Simulation summary

β-GaTe / r²SCAN+rVV10 / Ga-projected ⟨ω_ph⟩: 163 cm-1 / Te-projected ⟨ω_ph⟩: 107 cm-1
In6TeO12 [#148] / DFT-r2SCAN / In-projected ⟨ω_ph⟩: 167 cm-1 / Te-projected ⟨ω_ph⟩: 257 cm-1 / O-projected ⟨ω_ph⟩: 442 cm-1
SrTaO3 [#62] / DFT-r2SCAN / average phonon frequency: 307 cm-1 / equivalent Debye temperature for the first phonon frequency moment: 588 K / largest phonon band gap: 156 cm-1 / zero-point energy: 57.0 meV atom⁻¹ / constant-volume specific heat (Cv, 298 K): 0.319 kJ/(kg K)
MgP6N12H4 [#64] / DFT-r2SCAN / Mg-projected ⟨ω_ph⟩: 247 cm-1 / P-projected ⟨ω_ph⟩: 589 cm-1 / N-projected ⟨ω_ph⟩: 672 cm-1 / H-projected ⟨ω_ph⟩: 1664 cm-1
GaAl3N4 [Cm] / DFT-r2SCAN / Ga-projected ⟨ω_ph⟩: 247 cm-1 / Al-projected ⟨ω_ph⟩: 434 cm-1 / N-projected ⟨ω_ph⟩: 619 cm-1
PdS2O6F2 [#147] / r²SCAN+rVV10 / Pd-projected ⟨ω_ph⟩: 153 cm-1 / S-projected ⟨ω_ph⟩: 677 cm-1 / O-projected ⟨ω_ph⟩: 517 cm-1 / F-projected ⟨ω_ph⟩: 356 cm-1
InRhF6 [#12] / r²SCAN+rVV10 / In-projected ⟨ω_ph⟩: 174 cm-1 / Rh-projected ⟨ω_ph⟩: 261 cm-1 / F-projected ⟨ω_ph⟩: 325 cm-1
SrPdIn2 [#63] / DFT-r2SCAN / Sr-projected ⟨ω_ph⟩: 103 cm-1 / Pd-projected ⟨ω_ph⟩: 106 cm-1 / In-projected ⟨ω_ph⟩: 99 cm-1